Simulation summary

InZnScO4 (R3m) | LDA | calculated band-gap energy: 1.90 eV